Calculated properties

Al2InScN4 [P-4m2] / DSH / calculated energy gap 3.43 eV